First-principles data

corundum (alumina), Au-for-Al substitution, charge 0, spin 1, about C3 symmetry, nucleus: Al with 6 O at 1.86 to 2.00 Å, 2.74 Å from the atom with the most spin by HSE06 (remark: the isotropic part lacks core polarization) => ²⁷Al Fermi contact coupling A$_{iso}$ -4.37 MHz, b(²⁷Al) = (A$_∥$ − A$_{iso}$)/2 0.49 MHz
2H-aluminum nitride, S–Li complex (S$_{N}$–Li$_{Al}$), charge 0, spin 1/2, about Cs symmetry, nucleus: Al with 4 N at 1.89 to 1.90 Å, 1.89 Å from the atom with the most spin by DD-PBE0 on HSE06 geometries (remark: the isotropic part lacks core polarization) => ²⁷Al Fermi contact coupling A$_{iso}$ -25.6 MHz, b(²⁷Al) = (A$_∥$ − A$_{iso}$)/2 0.69 MHz